Calculated properties

Within DD-PBE0 on HSE06 geometries, the N–La complex (N$_\text{O}$–La$_\text{Hf}$) in monoclinic hafnium dioxide (space group P2$_{1}$/c, monoclinic) (charge -1, spin 1/2, on the O site with 4 Hf at a mean 2.20 Å, about C1 symmetry, nucleus: Hf with 6 O at 2.04 to 2.32 Å and 1 N at 2.17 Å, 2.17 Å from the atom with the most spin) (remark: this charge is never the stable one; the isotropic part lacks core polarization) is found to have an isotropic hyperfine coupling constant of ¹⁷⁷Hf of -19.3 MHz and an axial part (A∥ − A$_{iso}$)/2 of the ¹⁷⁷Hf hyperfine tensor of -0.89 MHz.